Q: What does r2SCAN give for trigonal Ti6O (titanium oxide) [P-31c]?
A: The modulus of elasticity in shear is 30 GPa and the elastic modulus is 84 GPa.